Simulation summary

| compound | system | functional | remark | theoretical intrinsic coercivity from the steepest slope of the polarization-reversal path, forward [MV/cm] | intrinsic switching field from the maximum slope of the energy path, backward [MV/cm] |
|---|---|---|---|---|---|
| Cr-substituted polar orthorhombic HfO2 with Cr on 12.5% of cation sites and 3.12% of the O sites vacant to compensate it | stress-free cell, one SQS of composition Hf28Cr4O62, uniform +P to -P reversal, polar ↔ spacer layers | r2SCAN+rVV10 | this method missed its lab check; another path to the same state is lower; real films switch at far lower fields | 16.9 | 15.7 |